{"formula": "clean m-ZrO2(-111)", "case": "O atom (in C9H21O3Ti; bonded to C and Ti) of reacted Ti(OiPr)4 (split into C9H21O3Ti (on O and Zr) and C3H7O (on Zr)), surface concentration Γ = 0.56 nm⁻²", "xc": "r²SCAN+rVV10", "remark": "other products may be lower", "O-C bond distance [angstrom]": 1.42, "O-Ti bond distance [angstrom]": 1.79, "height h above the top non-H atom of the adsorbate-free slab [angstrom]": 2.6}